At the mBJ level, Ag2H2OSe (No. 6) shows a calculated VBM–CBM gap of 1.0 eV.

According to HSE03, AlBN2 (No. 160) has a calculated min. direct gap of 5.075 eV.

According to DFT-LDA, La2RuTiO6 (No. 225) has a mean atomic volume of 12 Å³/atom.

At the r²SCAN0 level, Yb2SO (No. 123) (+2% equibiaxial strain in (001)) shows a calculated VBM–CBM gap of 1.4 eV.